DFT results

[PET-OMat-S (machine-learned potential)] cubic TiNiAgAl (F-43m): C44 = 67.90 GPa, Poisson's ratio ν_H in the Hill approximation = 0.389
[PET-OMat-S (machine-learned potential)] Mg3S2Se (R3m): C44 = 15.51 GPa, Poisson's ratio ν_H in the Hill approximation = 0.346, aggregate compressional wave velocity V_P = 5.468 km s⁻¹, shear sound speed (polycrystalline) = 2.654 km s⁻¹, Debye temperature (elastic) = 306.4 K
[SevenNet-l3i5 (machine-learned potential)] MnFe3Co (I4mm) (remark: doubtful: it relaxed to a cell whose proportions differ from the given one's by over 8%): C44 = 134.4 GPa, Poisson's ratio ν_H in the Hill approximation = 0.360, aggregate compressional wave velocity V_P = 6.390 km s⁻¹, shear sound speed (polycrystalline) = 2.992 km s⁻¹, Debye temperature (elastic) = 442.8 K
[SevenNet-l3i5 (machine-learned potential)] tetragonal Mn₃Co₄Sn (P4/mmm): C44 = 111.9 GPa, Poisson's ratio ν_H in the Hill approximation = 0.235, aggregate compressional wave velocity V_P = 4.878 km s⁻¹, shear sound speed (polycrystalline) = 2.872 km s⁻¹, Debye temperature (elastic) = 403.3 K
[SevenNet-0 (machine-learned potential)] FeAlGe (I4mm): C44 = 65.84 GPa, Poisson's ratio ν_H in the Hill approximation = 0.364, aggregate compressional wave velocity V_P = 5.735 km s⁻¹, shear sound speed (polycrystalline) = 2.648 km s⁻¹, Debye temperature (elastic) = 377.5 K
[SevenNet-0 (machine-learned potential)] tetragonal NaBeSb (P4/nmm): C44 = 11.72 GPa, Poisson's ratio ν_H in the Hill approximation = 0.323, aggregate compressional wave velocity V_P = 3.215 km s⁻¹, shear sound speed (polycrystalline) = 1.643 km s⁻¹, Debye temperature (elastic) = 195.2 K
[MACE-MPA-0 (machine-learned potential)] tetragonal ordered CuS₀.₇₅Se₀.₂₅ (P-4m2): C44 = 34.25 GPa, Poisson's ratio ν_H in the Hill approximation = 0.367, aggregate compressional wave velocity V_P = 4.617 km s⁻¹, shear sound speed (polycrystalline) = 2.118 km s⁻¹, Debye temperature (elastic) = 267.5 K
[PET-OMat-S (machine-learned potential)] Ta5Mn4Co (P4/mmm): C44 = 80.32 GPa, Poisson's ratio ν_H in the Hill approximation = 0.317, aggregate compressional wave velocity V_P = 5.038 km s⁻¹, shear sound speed (polycrystalline) = 2.608 km s⁻¹, Debye temperature (elastic) = 357.5 K
[MACE-MPA-0 (machine-learned potential)] trigonal Y₆O₆TeS₂ (P-31m): C44 = 60.26 GPa, Poisson's ratio ν_H in the Hill approximation = 0.259, aggregate compressional wave velocity V_P = 5.677 km s⁻¹, shear sound speed (polycrystalline) = 3.236 km s⁻¹, Debye temperature (elastic) = 411.5 K
[GGA-PBEsol] Ti3MoRu3Co (P4mm): C44 = 97.35 GPa, Poisson's ratio ν_H in the Hill approximation = 0.325, aggregate compressional wave velocity V_P = 6.277 km s⁻¹, shear sound speed (polycrystalline) = 3.196 km s⁻¹, Debye temperature (elastic) = 444.0 K
[rigid-ion Morse (force field)] rhombohedral Sc₂MnZrO₆ (R3): C44 = 87.90 GPa, Poisson's ratio ν_H in the Hill approximation = 0.298, aggregate compressional wave velocity V_P = 7.939 km s⁻¹, shear sound speed (polycrystalline) = 4.261 km s⁻¹, Debye temperature (elastic) = 616.5 K
[MACE-MPA-0 (machine-learned potential)] tetragonal PbB₂Se₄ (I422): C44 = 17.19 GPa, Poisson's ratio ν_H in the Hill approximation = 0.301, aggregate compressional wave velocity V_P = 3.479 km s⁻¹, shear sound speed (polycrystalline) = 1.857 km s⁻¹, Debye temperature (elastic) = 215.9 K